Relaxed structures from a DFT study of the reaction N-H* + SiH3(NiPr2) → N-SiH3* + HNiPr2 (first ligand exchange) on amorphous Si3N4 with 4.3 NH2 and 4.3 NH per nm²

They can include metastable forms, forms that only their symmetry keeps from distorting, and reference structures, such as a clean host or a free molecule. Many lattices were held, and may come from another functional. Learned potentials proposed many of the starting structures, and made any amorphous part.

A slab (6 C, 45 H, 47 N and 32 Si atoms), relaxed in r2SCAN+rVV10 with the first 39 atoms held:
130
Lattice="10.7284 0 0 0.5929 10.8538 0 0 0 27.5" pbc="T T F"
H 2.188 4.547 6
H 5.754 2.33 6.18
H 10.494 4.26 6.169
H 3.997 7.335 6.398
H 6.981 8.052 6.418
H 3.483 2.948 6.589
H 6.258 10.457 6.727
H 5.228 4.858 6.786
Si 1.007 4.578 6.898
H 1.956 8.568 7.009
H 10.335 1.802 7.178
N 3.734 6.919 7.282
Si 5.192 1.868 7.478
N 3.711 2.662 7.536
N 8.811 6.255 7.483
H 2.967 10.382 7.474
N 5.474 0.144 7.553
H 8.732 0.884 7.606
H 11.187 8.916 7.608
N 0.959 6.191 7.706
Si 7.428 7.49 7.714
N 8.138 0.096 7.828
Si 4.791 5.75 7.882
Si 2.231 7.385 7.867
N 10.335 8.554 8.019
N 1.193 3.546 8.276
Si 10.277 6.88 8.401
N 3.258 10.443 8.433
Si 10.619 2.415 8.501
N 6.178 6.616 8.522
Si 6.696 0.455 8.708
N 6.376 2.136 8.84
Si 2.89 3.427 8.774
Si 9.291 9.658 8.783
Si 8.696 4.95 8.914
N 7.897 8.588 8.904
N 9.094 3.269 8.985
N 3.942 4.813 9.137
N 2.371 7.853 9.543
Si 2.263 0.794 9.616
N 0.542 1.14 9.561
Si 3.486 9.26 9.627
Si 7.495 3.03 9.837
N 9.799 5.965 9.788
N 7.275 4.742 9.894
N 3.076 2.262 10
N 4.98 8.624 9.993
Si 6.636 8.918 10.037
Si 6.422 6.201 10.216
N 7.102 10.531 10.341
N 9.646 10.529 10.309
Si 3.921 5.093 10.824
N 3.427 10.555 10.806
Si 10.526 0.272 10.893
Si 1.968 7.066 11.102
N 7.025 7.595 11.107
N 5.009 6.284 11.242
N 2.296 5.343 11.273
Si 10.035 5.746 11.45
N 7.787 2.458 11.457
Si 8.429 10.337 11.502
Si 3.655 2.451 11.623
N 4.642 3.79 11.596
Si 4.705 7.944 11.613
N 0.968 9.684 11.597
N 10.524 4.114 11.82
N 0.386 7.051 11.76
N 3.036 7.996 12.139
N 4.741 1.265 12.233
N 10.483 1.357 12.268
Si 9.434 2.774 12.273
N 8.97 8.862 12.35
Si 4.377 10.705 12.26
Si 1.459 4.265 12.396
Si 10.643 8.578 12.407
Si 6.45 1.764 12.535
H 5.08 4.019 12.485
N 8.735 6.035 12.526
Si 7.923 7.519 12.544
N 2.227 2.706 12.588
N 5.252 9.276 12.593
Si 2.146 9.372 12.826
N 7.384 0.379 12.892
Si 1.271 1.404 13.225
H 8.553 5.317 13.221
N 2.939 10.838 13.307
H 5.839 9.145 13.412
H 7.857 10.659 13.716
N 6.188 2.843 13.834
N 9.009 3.199 13.908
N 0.858 8.815 13.866
N 1.544 4.974 13.972
N 7.055 7.703 14.037
H 4.647 5.63 14.116
H 1.046 5.847 14.101
H 6.929 3.408 14.221
H 6.322 7.032 14.245
H 8.592 2.428 14.423
H 9.854 3.455 14.413
H 5.429 2.654 14.472
H 0.972 8.114 14.584
H 1.344 4.334 14.732
N 0.796 1.83 14.837
H 7.652 7.778 14.853
H 3.037 7.21 15.076
H 10.753 1.273 15.19
H 1.565 1.738 15.493
Si 4.748 5.195 15.529
H 4.54 9.082 15.637
H 3.963 3.934 15.698
H 6.158 4.842 15.853
H 2.848 9.543 15.859
C 3.233 7.427 16.136
C 3.644 8.894 16.236
N 4.32 6.519 16.53
H 1.156 7.853 16.649
H 1.595 6.13 16.733
C 1.948 7.148 16.92
H 6.325 8.155 17.324
H 3.851 9.186 17.271
H 6.955 6.5 17.388
C 4.853 6.669 17.892
C 6.282 7.212 17.875
H 2.113 7.257 17.997
H 5.388 4.593 18.256
H 4.224 7.409 18.399
H 3.729 5.007 18.719
C 4.759 5.374 18.695
H 6.651 7.384 18.891
H 5.099 5.527 19.723

A slab (30 H, 46 N and 32 Si atoms), relaxed in r2SCAN+rVV10 with the first 39 atoms held:
108
Lattice="10.7284 0 0 0.5929 10.8538 0 0 0 27.5" pbc="T T F"
H 2.188 4.547 6
H 5.754 2.33 6.18
H 10.494 4.261 6.169
H 3.997 7.335 6.398
H 6.981 8.052 6.417
H 3.483 2.948 6.589
H 6.258 10.457 6.727
H 5.228 4.859 6.786
Si 1.007 4.577 6.898
H 1.956 8.568 7.009
H 10.335 1.802 7.178
N 3.734 6.919 7.282
Si 5.192 1.868 7.478
N 3.711 2.662 7.536
N 8.811 6.255 7.483
H 2.967 10.382 7.474
N 5.474 0.144 7.553
H 8.732 0.884 7.605
H 11.187 8.916 7.608
N 0.959 6.191 7.706
Si 7.428 7.49 7.714
N 8.138 0.096 7.828
Si 4.791 5.75 7.882
Si 2.231 7.385 7.867
N 10.335 8.554 8.019
N 1.193 3.546 8.275
Si 10.277 6.88 8.401
N 3.258 10.443 8.433
Si 10.619 2.415 8.501
N 6.178 6.616 8.522
Si 6.697 0.455 8.707
N 6.376 2.136 8.839
Si 2.889 3.427 8.774
Si 9.291 9.658 8.783
Si 8.696 4.95 8.914
N 7.897 8.588 8.904
N 9.094 3.269 8.985
N 3.942 4.813 9.137
N 2.371 7.853 9.543
Si 2.264 0.795 9.617
N 0.542 1.136 9.553
Si 3.486 9.261 9.63
Si 7.497 3.029 9.838
N 9.794 5.97 9.782
N 7.275 4.741 9.895
N 3.077 2.262 10
N 4.98 8.624 9.998
Si 6.638 8.917 10.041
Si 6.424 6.2 10.217
N 7.1 10.532 10.344
N 9.645 10.524 10.314
Si 3.922 5.089 10.827
N 3.429 10.56 10.812
Si 10.532 0.265 10.887
Si 1.965 7.057 11.097
N 7.037 7.591 11.102
N 5.012 6.281 11.249
N 2.296 5.334 11.282
Si 10.029 5.745 11.437
N 7.792 2.456 11.457
Si 8.424 10.346 11.508
Si 3.647 2.448 11.63
N 4.633 3.787 11.605
Si 4.698 7.942 11.613
N 0.977 9.666 11.569
N 11.108 7.052 11.744
N 10.51 4.112 11.782
N 3.031 7.985 12.139
N 4.735 1.27 12.257
N 10.493 1.35 12.258
Si 9.445 2.759 12.268
Si 4.376 10.702 12.271
Si 1.426 4.238 12.377
Si 10.637 8.578 12.386
N 8.964 8.868 12.372
Si 6.453 1.776 12.548
H 5.106 4.004 12.48
N 8.733 6.032 12.517
Si 7.921 7.516 12.546
N 2.211 2.696 12.584
N 5.257 9.272 12.589
Si 2.139 9.358 12.819
N 7.385 0.388 12.898
H 8.55 5.325 13.22
Si 1.268 1.379 13.261
N 2.933 10.809 13.324
H 5.774 9.112 13.449
H 7.897 10.686 13.739
N 6.23 2.904 13.819
N 9.095 3.193 13.918
N 0.86 8.768 13.853
N 1.293 4.842 14
N 7.05 7.655 14.041
H 0.995 5.807 14.101
H 7.064 3.343 14.196
H 9.855 3.757 14.295
H 6.424 6.895 14.282
H 8.946 2.401 14.536
H 5.526 2.701 14.514
H 2.113 4.698 14.577
H 7.641 7.852 14.841
N 0.83 1.575 14.908
H 0.553 2.487 15.241
H 1.492 1.155 15.547
Si 0.545 8.643 15.517
H 9.931 9.206 15.842
H 0.519 7.229 16
H 1.575 9.356 16.311

A slab (30 H, 46 N and 32 Si atoms), relaxed in r2SCAN+rVV10 with the first 39 atoms held:
108
Lattice="10.7284 0 0 0.5929 10.8538 0 0 0 27.5" pbc="T T F"
H 2.188 4.547 6
H 5.754 2.33 6.18
H 10.494 4.261 6.169
H 3.997 7.335 6.398
H 6.981 8.052 6.417
H 3.483 2.948 6.589
H 6.258 10.457 6.727
H 5.228 4.859 6.786
Si 1.007 4.577 6.898
H 1.956 8.568 7.009
H 10.335 1.802 7.178
N 3.734 6.919 7.282
Si 5.192 1.868 7.478
N 3.711 2.662 7.536
N 8.811 6.255 7.483
H 2.967 10.382 7.474
N 5.474 0.144 7.553
H 8.732 0.884 7.605
H 11.187 8.916 7.608
N 0.959 6.191 7.706
Si 7.428 7.49 7.714
N 8.138 0.096 7.828
Si 4.791 5.75 7.882
Si 2.231 7.385 7.867
N 10.335 8.554 8.019
N 1.193 3.546 8.275
Si 10.277 6.88 8.401
N 3.258 10.443 8.433
Si 10.619 2.415 8.501
N 6.178 6.616 8.522
Si 6.697 0.455 8.707
N 6.376 2.136 8.839
Si 2.889 3.427 8.774
Si 9.291 9.658 8.783
Si 8.696 4.95 8.914
N 7.897 8.588 8.904
N 9.094 3.269 8.985
N 3.942 4.813 9.137
N 2.371 7.853 9.543
Si 2.265 0.796 9.617
N 0.543 1.136 9.553
Si 3.486 9.261 9.63
Si 7.497 3.029 9.838
N 9.794 5.969 9.782
N 7.275 4.741 9.894
N 3.077 2.262 10
N 4.98 8.624 9.999
Si 6.639 8.917 10.041
Si 6.424 6.2 10.217
N 7.101 10.532 10.345
N 9.645 10.524 10.313
Si 3.922 5.089 10.827
N 3.429 10.56 10.812
Si 10.533 0.265 10.887
Si 1.965 7.057 11.097
N 7.038 7.591 11.102
N 5.012 6.282 11.248
N 2.296 5.334 11.281
Si 10.028 5.745 11.437
N 7.792 2.456 11.457
Si 8.424 10.346 11.508
Si 3.647 2.448 11.63
N 4.633 3.787 11.606
Si 4.698 7.942 11.614
N 0.977 9.665 11.569
N 11.107 7.051 11.745
N 10.51 4.112 11.785
N 3.03 7.984 12.14
N 4.735 1.27 12.258
N 10.495 1.35 12.258
Si 9.446 2.758 12.269
Si 4.376 10.702 12.271
Si 1.426 4.239 12.376
Si 10.636 8.578 12.384
N 8.963 8.868 12.37
Si 6.453 1.776 12.549
H 5.108 4.004 12.48
N 8.729 6.029 12.514
Si 7.921 7.516 12.547
N 2.211 2.696 12.582
N 5.256 9.272 12.59
Si 2.138 9.357 12.819
N 7.384 0.387 12.898
H 8.553 5.326 13.222
Si 1.27 1.381 13.262
N 2.931 10.808 13.324
H 5.77 9.11 13.452
H 7.904 10.689 13.742
N 6.23 2.902 13.821
N 9.096 3.187 13.92
N 0.857 8.769 13.853
N 1.3 4.842 14
N 7.058 7.658 14.045
H 1.001 5.807 14.102
H 7.065 3.336 14.202
H 9.855 3.754 14.296
H 6.461 6.883 14.313
H 8.96 2.391 14.536
H 5.523 2.699 14.513
H 2.128 4.704 14.569
H 7.644 7.906 14.834
N 0.836 1.589 14.908
H 0.604 2.512 15.245
H 1.467 1.128 15.549
Si 0.51 8.65 15.511
H 9.882 9.196 15.803
H 0.494 7.24 16.004
H 1.511 9.389 16.321

A slab (30 H, 46 N and 32 Si atoms), relaxed in r2SCAN+rVV10 with the first 39 atoms held:
108
Lattice="10.7284 0 0 0.5929 10.8538 0 0 0 27.5" pbc="T T F"
H 2.188 4.547 6
H 5.754 2.33 6.18
H 10.494 4.261 6.169
H 3.997 7.335 6.398
H 6.981 8.052 6.417
H 3.483 2.948 6.589
H 6.258 10.457 6.727
H 5.228 4.859 6.786
Si 1.007 4.577 6.898
H 1.956 8.568 7.009
H 10.335 1.802 7.178
N 3.734 6.919 7.282
Si 5.192 1.868 7.478
N 3.711 2.662 7.536
N 8.811 6.255 7.483
H 2.967 10.382 7.474
N 5.474 0.144 7.553
H 8.732 0.884 7.605
H 11.187 8.916 7.608
N 0.959 6.191 7.706
Si 7.428 7.49 7.714
N 8.138 0.096 7.828
Si 4.791 5.75 7.882
Si 2.231 7.385 7.867
N 10.335 8.554 8.019
N 1.193 3.546 8.275
Si 10.277 6.88 8.401
N 3.258 10.443 8.433
Si 10.619 2.415 8.501
N 6.178 6.616 8.522
Si 6.697 0.455 8.707
N 6.376 2.136 8.839
Si 2.889 3.427 8.774
Si 9.291 9.658 8.783
Si 8.696 4.95 8.914
N 7.897 8.588 8.904
N 9.094 3.269 8.985
N 3.942 4.813 9.137
N 2.371 7.853 9.543
Si 2.262 0.794 9.617
N 0.539 1.139 9.56
Si 3.486 9.26 9.629
Si 7.495 3.03 9.838
N 9.803 5.958 9.786
N 7.273 4.741 9.891
N 3.075 2.26 9.998
N 4.979 8.624 9.999
Si 6.638 8.916 10.041
Si 6.425 6.2 10.217
N 7.097 10.531 10.344
N 9.639 10.522 10.315
Si 3.917 5.097 10.824
N 3.426 10.558 10.81
Si 10.523 0.267 10.888
Si 1.962 7.064 11.092
N 7.042 7.59 11.1
N 5.012 6.284 11.25
N 2.289 5.344 11.261
Si 10.039 5.739 11.449
N 7.785 2.457 11.458
Si 8.418 10.347 11.511
Si 3.646 2.449 11.625
N 4.626 3.791 11.599
Si 4.694 7.943 11.615
N 0.974 9.671 11.568
N 11.106 7.06 11.739
N 10.531 4.11 11.831
N 3.027 7.991 12.136
N 4.733 1.269 12.246
N 10.473 1.344 12.27
Si 9.432 2.772 12.277
Si 4.375 10.703 12.266
Si 1.469 4.267 12.403
Si 10.633 8.58 12.382
N 8.96 8.871 12.381
Si 6.442 1.78 12.545
H 5.076 4.022 12.48
N 8.728 6.024 12.51
Si 7.922 7.509 12.546
N 2.216 2.692 12.583
N 5.256 9.274 12.59
Si 2.14 9.366 12.816
N 7.377 0.393 12.901
Si 1.26 1.398 13.227
H 8.606 5.337 13.248
N 2.928 10.823 13.318
H 5.767 9.114 13.454
H 7.841 10.673 13.724
N 6.191 2.876 13.831
N 9.005 3.2 13.909
N 1.618 5.002 13.946
N 0.864 8.764 13.852
N 7.043 7.647 14.038
H 1.366 5.976 14.056
H 6.923 3.475 14.182
H 6.382 6.906 14.249
H 8.574 2.442 14.43
H 5.379 2.796 14.421
H 9.847 3.459 14.418
N 0.776 1.823 14.833
H 1.384 4.456 14.763
H 7.64 7.78 14.847
H 10.703 1.31 15.183
H 1.526 1.725 15.509
Si 11.197 8.757 15.501
H 10.295 7.612 15.817
H 10.455 9.984 15.929
H 1.679 8.657 16.354

A slab (30 H, 46 N and 32 Si atoms), relaxed in r2SCAN+rVV10 with the first 39 atoms held:
108
Lattice="10.7284 0 0 0.5929 10.8538 0 0 0 27.5" pbc="T T F"
H 2.188 4.547 6
H 5.754 2.33 6.18
H 10.494 4.26 6.169
H 3.997 7.335 6.398
H 6.981 8.052 6.418
H 3.483 2.948 6.589
H 6.258 10.457 6.727
H 5.228 4.858 6.786
Si 1.007 4.578 6.898
H 1.956 8.568 7.009
H 10.335 1.802 7.178
N 3.734 6.919 7.282
Si 5.192 1.868 7.478
N 3.711 2.662 7.536
N 8.811 6.255 7.483
H 2.967 10.382 7.474
N 5.474 0.144 7.553
H 8.732 0.884 7.606
H 11.187 8.916 7.608
N 0.959 6.191 7.706
Si 7.428 7.49 7.714
N 8.138 0.096 7.828
Si 4.791 5.75 7.882
Si 2.231 7.385 7.867
N 10.335 8.554 8.019
N 1.193 3.546 8.276
Si 10.277 6.88 8.401
N 3.258 10.443 8.433
Si 10.619 2.415 8.501
N 6.178 6.616 8.522
Si 6.696 0.455 8.708
N 6.376 2.136 8.84
Si 2.89 3.427 8.774
Si 9.291 9.658 8.783
Si 8.696 4.95 8.914
N 7.897 8.588 8.904
N 9.094 3.269 8.985
N 3.942 4.813 9.137
N 2.371 7.853 9.543
Si 2.261 0.794 9.617
N 0.539 1.139 9.561
Si 3.486 9.26 9.628
Si 7.495 3.03 9.838
N 9.803 5.957 9.787
N 7.273 4.741 9.891
N 3.076 2.259 9.996
N 4.979 8.624 9.999
Si 6.638 8.916 10.04
Si 6.424 6.2 10.217
N 7.097 10.531 10.343
N 9.638 10.524 10.315
Si 3.917 5.098 10.823
N 3.425 10.557 10.81
Si 10.522 0.268 10.889
Si 1.961 7.065 11.092
N 7.04 7.59 11.1
N 5.012 6.284 11.25
N 2.289 5.346 11.259
N 7.786 2.458 11.458
Si 10.04 5.74 11.45
Si 8.418 10.346 11.511
Si 3.647 2.448 11.622
N 4.626 3.792 11.597
Si 4.695 7.944 11.615
N 0.971 9.672 11.572
N 11.106 7.062 11.74
N 10.532 4.111 11.836
N 3.027 7.991 12.138
N 4.734 1.269 12.245
N 10.473 1.345 12.27
Si 9.433 2.773 12.279
Si 4.375 10.704 12.266
Si 1.472 4.267 12.402
Si 10.632 8.581 12.389
N 8.959 8.87 12.377
Si 6.442 1.779 12.545
H 5.077 4.022 12.479
N 8.729 6.024 12.511
Si 7.921 7.509 12.545
N 2.216 2.691 12.578
N 5.256 9.274 12.59
Si 2.14 9.369 12.813
N 7.376 0.392 12.901
Si 1.261 1.4 13.225
H 8.602 5.334 13.245
N 2.929 10.824 13.318
H 5.771 9.116 13.452
H 7.827 10.665 13.718
N 6.19 2.874 13.831
N 9.004 3.197 13.911
N 1.64 5.005 13.939
N 0.862 8.778 13.855
H 1.459 5.995 14.041
N 7.038 7.647 14.035
H 6.919 3.478 14.182
H 6.367 6.912 14.238
H 8.565 2.438 14.424
H 5.372 2.801 14.415
H 9.848 3.44 14.423
N 0.782 1.837 14.83
H 1.39 4.484 14.769
H 7.638 7.76 14.845
H 10.733 1.297 15.193
H 1.543 1.76 15.496
Si 0.598 8.491 15.507
H 9.975 7.889 15.689
H 1.592 7.56 16.112
H 0.637 9.739 16.32

A slab (30 H, 46 N and 32 Si atoms), relaxed in r2SCAN+rVV10 with the first 39 atoms held:
108
Lattice="10.7284 0 0 0.5929 10.8538 0 0 0 27.5" pbc="T T F"
H 2.188 4.547 6
H 5.754 2.33 6.18
H 10.494 4.261 6.169
H 3.997 7.335 6.398
H 6.981 8.052 6.417
H 3.483 2.948 6.589
H 6.258 10.457 6.727
H 5.228 4.859 6.786
Si 1.007 4.577 6.898
H 1.956 8.568 7.009
H 10.335 1.802 7.178
N 3.734 6.919 7.282
Si 5.192 1.868 7.478
N 3.711 2.662 7.536
N 8.811 6.255 7.483
H 2.967 10.382 7.474
N 5.474 0.144 7.553
H 8.732 0.884 7.605
H 11.187 8.916 7.608
N 0.959 6.191 7.706
Si 7.428 7.49 7.714
N 8.138 0.096 7.828
Si 4.791 5.75 7.882
Si 2.231 7.385 7.867
N 10.335 8.554 8.019
N 1.193 3.546 8.275
Si 10.277 6.88 8.401
N 3.258 10.443 8.433
Si 10.619 2.415 8.501
N 6.178 6.616 8.522
Si 6.697 0.455 8.707
N 6.376 2.136 8.839
Si 2.889 3.427 8.774
Si 9.291 9.658 8.783
Si 8.696 4.95 8.914
N 7.897 8.588 8.904
N 9.094 3.269 8.985
N 3.942 4.813 9.137
N 2.371 7.853 9.543
Si 2.262 0.794 9.617
N 0.539 1.138 9.56
Si 3.486 9.26 9.628
Si 7.495 3.03 9.838
N 9.802 5.959 9.786
N 7.273 4.741 9.891
N 3.075 2.261 9.999
N 4.98 8.624 9.999
Si 6.638 8.916 10.04
Si 6.425 6.2 10.217
N 7.097 10.531 10.344
N 9.639 10.522 10.316
Si 3.918 5.097 10.824
N 3.427 10.558 10.81
Si 10.524 0.267 10.888
Si 1.963 7.063 11.092
N 7.042 7.59 11.1
N 5.012 6.284 11.25
N 2.29 5.344 11.262
Si 10.039 5.739 11.449
N 7.786 2.457 11.458
Si 8.418 10.346 11.511
Si 3.646 2.449 11.625
N 4.627 3.792 11.599
Si 4.695 7.944 11.615
N 0.974 9.671 11.568
N 11.107 7.059 11.738
N 10.53 4.11 11.83
N 3.028 7.992 12.136
N 4.733 1.269 12.247
N 10.475 1.344 12.269
Si 9.434 2.772 12.276
Si 4.375 10.704 12.266
Si 1.468 4.269 12.404
Si 10.634 8.579 12.38
N 8.961 8.871 12.38
Si 6.443 1.779 12.545
H 5.077 4.02 12.482
N 8.729 6.025 12.512
Si 7.921 7.509 12.546
N 2.216 2.694 12.585
N 5.256 9.274 12.591
Si 2.14 9.366 12.815
N 7.376 0.391 12.901
Si 1.261 1.399 13.227
H 8.603 5.335 13.246
N 2.929 10.824 13.316
H 5.774 9.118 13.452
H 7.838 10.67 13.723
N 6.195 2.88 13.827
N 9.01 3.198 13.909
N 1.611 5.007 13.946
N 0.863 8.763 13.852
N 7.041 7.649 14.037
H 1.359 5.981 14.056
H 6.934 3.47 14.18
H 6.363 6.921 14.238
H 8.584 2.437 14.431
H 5.396 2.784 14.435
H 9.852 3.46 14.415
N 0.779 1.819 14.834
H 1.385 4.46 14.765
H 7.64 7.755 14.849
H 10.703 1.309 15.183
H 1.529 1.713 15.509
Si 11.176 8.796 15.495
H 10.294 7.642 15.839
H 10.398 10.016 15.877
H 1.651 8.751 16.365
